Calculated properties

At the LDA level, Cu3PSe4 (P-43m, cubic) (remark: without LO-TO splitting) shows a top zone-centre optical mode of 314 cm⁻¹.

At the MACE-MPA-0 (machine-learned potential) level, FeRh2In (Fm-3m) (remark: without LO-TO splitting) shows a top zone-centre optical mode of 196 cm⁻¹.